First-principles data

Q: What does r2SCAN+rVV10 give for GaAlGe2Si4Te2 in P3m1?
A: The net magnetic moment μ is 0.0 Bohr magnetons per atom.

Q: What does r²SCAN give for tetragonal NdAg2Zn2(AsO4)3 in I41/acd (remark: 4f moments left out)?
A: The net magnetic moment μ is 0.0 Bohr magnetons per atom.

Q: What does r²SCAN give for tetragonal intermetallic Ra8Hg4Sn3Bi in P4/mmm?
A: The net magnetic moment μ is 0.0 Bohr magnetons per atom.

Q: What does r2SCAN+rVV10 give for rhombohedral Cs3KBa3Zn4Sn4Te17 in R3m?
A: The net magnetic moment μ is 0.0 Bohr magnetons per atom.

Q: What does r²SCAN give for PaS in Fm-3m?
A: The net magnetic moment μ is 0.4 Bohr magnetons per atom.

Task: estimate the r2SCAN+rVV10 result for trigonal calcium lead tin selenide CaPbSnSe3 in P3m1.
Answer: net magnetic moment μ 0.0 Bohr magnetons per atom

Task: estimate the PBE0 result for hexagonal LuBO3 in P63/m.
Answer: net magnetic moment μ 0.0 Bohr magnetons per atom

Task: estimate the r2SCAN+rVV10 result for Zn3SnGeTe5 in R3m.
Answer: net magnetic moment μ 0.0 Bohr magnetons per atom

Task: estimate the optB86b-vdW result for rhombohedral BSe in R-3m.
Answer: net magnetic moment μ 0.0 Bohr magnetons per atom

Q: What does HSE06 give for tetragonal cadmium beryllium sulfide Cd3BeS4 in I-42m?
A: The net magnetic moment μ is 0.0 Bohr magnetons per atom.

Task: estimate the r²SCAN result for hexagonal intermetallic Mn4Fe3 in P6/mmm.
Answer: net magnetic moment μ 1.0 Bohr magnetons per atom

Q: What does HSE06 give for orthorhombic CdZn5Se3S3 in Pmm2?
A: The net magnetic moment μ is 0.0 Bohr magnetons per atom.